Calculated properties

Within GGA-PBEsol, N_{O} in FeMoO4 (space group F-43m, no. 216) (1 in 16) is found to have a density of states within about 0.4 eV of the Fermi level of 0.359 states/eV per atom, a spin polarisation near the Fermi level of -99.94 %, a net spin moment of the cell of 17 μB and a largest spin moment on one atom of 3.332 μB.
V_{In}⁰ (site 2 of 7) in In7GaSe4S4 (space group P1, no. 1) (32-atom cell, from the pure elements) was studied in DFT-LDA (remark: doubtful: it includes the strain energy of another functional's geometry), where its formation energy equals 2.62 eV.
A neutral C interstitial in Ti8C4O3 (space group C2/m) (30-atom cell) was studied in DFT-LDA, where its density of states within about 0.4 eV of the Fermi level equals 0.370 states/eV per atom.
Co3Pd2 (space group P63/mmc, no. 194) was studied in MACE-MPA-0 (machine-learned potential), where its shear modulus (Hill average) equals 80.88 GPa, its Young's modulus (Hill average) equals 210.0 GPa, its elastic constant C11 equals 290.8 GPa, its elastic constant C12 equals 135.8 GPa, its elastic constant C13 equals 93.18 GPa and its elastic constant C33 equals 336.8 GPa.
V_{Ni}⁰ in Ca2PtNiN (space group P4/mmm, no. 123) (30-atom cell, from the pure elements) was studied in r²SCAN (remark: doubtful), where its formation energy equals 1.59 eV.
Pu2Ni2Sn (space group P4/mbm, no. 127) was studied in GGA-PBEsol (remark: not the ground state), where its density of states within about 0.4 eV of the Fermi level equals 2.655 states/eV per atom, its spin polarisation near the Fermi level equals 78.60 % and its largest spin moment on one atom equals 4.632 μB.
SrCaLa2Ag2Te6 (space group Pm, no. 6) was studied in GGA-PBEsol, where its bulk modulus equals 39 GPa.
Within SOGGA, a (110)-oriented α-NaVO3 surface (13.8 Å film) (remark: doubtful: it includes the strain energy of another functional's geometry) is found to have a surface energy of 0.29 J/m².